Simulation summary

Crystal	Theory	Remark	Result
amorphous Ti68Ni32	r2SCAN meta-GGA	a learned potential made the glass	density 5.732 g/cm³; mean coordination 12.4; mean bond length 2.770 Å; formation energy -0.168 eV/atom
melt-quenched amorphous Zn0.69Zr0.19In0.12Ox	r2SCAN+rVV10	a learned potential made the glass	density 5.689 g/cm³; Young's modulus 96.3 GPa; mean coordination of the cations 4.69; mean bond length 2.042 Å; formation energy -2.08 eV/atom
melt-quenched amorphous Ge–As–Sb–Se–S (18 at.% Ge, 27 at.% As, 10 at.% Sb, 8.6 at.% Se and 36.5 at.% S)	a learned potential	-	density 3.834 g/cm³; number density 36.12 atoms/nm³; mean coordination 2.75
melt-quenched amorphous Al0.63Zr0.22Ti0.15Ox	r2SCAN meta-GGA	a learned potential made the glass	static dielectric constant 14.3